First-principles data

r²SCAN+rVV10 predicts that R-3 ZnSnF6(01-12) on R-3c Al2O3(11-23) has a work of separation of 1.12 J/m², a shortest distance across of 1.80 Å and an interface dipole of 0.200 eV.
r²SCAN+rVV10 predicts that a ZrSi2 (010) (Cmcm)/TlInTe2 (110) (I4/mcm) stack, coincidence cell 2 (remark: this method failed a lab check: work of separation) has a work of separation of 0.985 J/m².
r²SCAN+rVV10 gives P-3m1 Ta2C(0001) on Fm-3m Cs2GeF6(111) (remark: this method failed a lab check: work of separation) a work of separation of 1.30 J/m².
r²SCAN+rVV10 predicts that an Ag (110) (Fm-3m)/BAs (110) (F-43m) stack (remark: this method failed a lab check: work of separation) has a work of separation of 1.26 J/m².
r²SCAN+rVV10 gives a Rb2PtC2 (10-10) (P-3m1)/Sb2Te3 (0001) (R-3m) stack a work of separation of 0.364 J/m², a shortest distance across of 3.66 Å and an interface dipole of -2.53 eV.
r²SCAN+rVV10 gives an Al (111) (Fm-3m)/ZrSi (001) (Cmcm) stack, coincidence cell 2 a work of separation of 2.39 J/m², a shortest distance across of 2.62 Å and a contact potential of 0.563 eV.
r²SCAN+rVV10 gives a MoP2 (010) (Cmc21)/Ru (10-11) (P63/mmc) stack, coincidence cell 2 a work of separation of 3.72 J/m², a shortest distance across of 2.18 Å and a contact potential of -0.110 eV.
r²SCAN+rVV10 predicts that a MgH2 (101) (P42/mnm)/Ca3VN3 (001) (Cmcm) stack has a work of separation of 1.33 J/m², a shortest distance across of 2.16 Å and an interface dipole of 0.359 eV.
r²SCAN+rVV10 predicts that a HgCdTe2 (001) (P-4m2) [zincblende (100)]/YF3 (010) (Pnma) stack has a work of separation of 0.222 J/m², a shortest distance across of 2.79 Å and an interface dipole of 0.00112 eV.
r²SCAN+rVV10 predicts that a Ta2Se3 (10-1) (P21/m)/HfO2 (110) (Fm-3m) stack (remark: this method failed a lab check: work of separation) has a work of separation of 0.808 J/m².
r²SCAN+rVV10 predicts that LiReO2F4 in bilayer form has a work of separation of 0.297 J/m², a shear stiffness of 38.2 GPa/nm and a gap between the layers' outermost nuclei of 1.80 Å.
r²SCAN+rVV10 predicts that a Cs2PtC2 (10-10) (P-3m1)/CuGaS2 (110) (I-42d) stack, coincidence cell 2 has a work of separation of 0.293 J/m², a shortest distance across of 3.47 Å and an interface dipole of -1.91 eV.
r²SCAN+rVV10 gives P21/m HfTe3(001) on Cmcm TlI(111) (remark: this method failed a lab check: work of separation) a work of separation of 0.274 J/m².
r²SCAN+rVV10 gives a MoS2 (0001) (P63/mmc)/ZnGeO3 (0001) (R-3) stack a work of separation of 0.478 J/m², a shortest distance across of 2.69 Å and an interface dipole of -0.489 eV.
r²SCAN+rVV10 gives a ZnGeAs2 (101) (I-42d)/SrBi2Ta2O9 (110) (Cmc21) stack, coincidence cell 3 a work of separation of 1.03 J/m², a shortest distance across of 1.87 Å and an interface dipole of 1.10 eV.
r²SCAN+rVV10 gives an Al (110) (Fm-3m)/BaCu2S2 (101) (Pnma) stack (remark: this method failed a lab check: work of separation) a work of separation of 1.19 J/m².
r²SCAN+rVV10 predicts that Ta(110) on YF3(010) (β-YF3 structure) (remark: this method failed a lab check: a work of adhesion's change between two substrates) has a work of separation of 0.720 J/m², a work of adhesion (at most twice the metal's surface energy) of 0.723 J/m² and a contact angle of 138 degrees.
r²SCAN+rVV10 predicts that a NbAs2 (001) (C2/m)/Ta2O5 (100) (C2/c) stack (remark: this method failed a lab check: work of separation) has a work of separation of 1.58 J/m².
r²SCAN+rVV10 gives I4/mmm In(101) on Pm-3m PrMg(100) a work of separation of 2.01 J/m², a shortest distance across of 3.21 Å and a contact potential of 1.48 eV.
r²SCAN+rVV10 gives a ZrO2 (110) (Pca21)/AlInP2 (100) (P-4m2) [zincblende (110)] stack a work of separation of 1.44 J/m², a shortest distance across of 1.73 Å and an interface dipole of -1.32 eV.
r²SCAN+rVV10 predicts that a CoSn2 (110) (I4/mcm)/WC (10-10) (P-6m2) stack has a work of separation of 3.00 J/m², a shortest distance across of 1.94 Å and a contact potential of -1.08 eV.
r²SCAN+rVV10 predicts that a TiN (100) (Fm-3m)/AlSb (110) (F-43m) stack (remark: this method failed a lab check: work of separation) has a work of separation of 0.715 J/m².
r²SCAN+rVV10 gives F-43m BAs(110) on F-43m AlP(110) a work of separation of 1.29 J/m², a shortest distance across of 2.02 Å and an interface dipole of 0.206 eV.
r²SCAN+rVV10 predicts that a CrB (111) (Cmcm)/Ca2SnO4 (101) (Pbam) stack (remark: this method failed a lab check: work of separation) has a work of separation of 1.42 J/m².
r²SCAN+rVV10 predicts that a LaH2 (110) (Fm-3m)/Zr5Ge3 (10-10) (P63/mcm) stack, coincidence cell 2 has a work of separation of 2.14 J/m², a shortest distance across of 2.09 Å and a contact potential of -1.86 eV.
r²SCAN+rVV10 predicts that a Ho2O3 (100) (Ia-3)/RbHgF3 (100) (Pm-3m) stack has a work of separation of 2.25 J/m², a shortest distance across of 1.98 Å and an interface dipole of -1.04 eV.
r²SCAN+rVV10 predicts that a CoSi2 (110) (Fm-3m)/SiGe (110) (F-43m) stack (remark: this method failed a lab check: work of separation) has a work of separation of 2.87 J/m².
r²SCAN+rVV10 predicts that a CaHBr (001) (P4/nmm)/CuGaSe2 (101) (I-42d) stack, coincidence cell 2 has a work of separation of 0.163 J/m², a shortest distance across of 3.42 Å and an interface dipole of -0.0470 eV.
r²SCAN+rVV10 gives FeNiTe4 in bilayer form (remark: this method failed a lab check: work of separation) a work of separation of 0.492 J/m².
r²SCAN+rVV10 gives a TiSe2 (0001) (P-3m1)/BaBiO3 (111) (C2/m) stack, coincidence cell 3 (remark: this method failed a lab check: work of separation) a work of separation of 0.421 J/m².
r²SCAN+rVV10 predicts that a Sb2Te3 (0001) (R-3m)/BeSe (110) (F-43m) stack has a work of separation of 0.241 J/m², a shortest distance across of 3.76 Å and an interface dipole of -0.0320 eV.
r²SCAN+rVV10 gives RuAl (110) on top of TiN (001) (rock salt structure) a work of separation of 2.92 J/m², a work of adhesion (at most twice the metal's surface energy) of 2.92 J/m², a contact angle of 85.4 degrees and a spacing of 2.02 Å.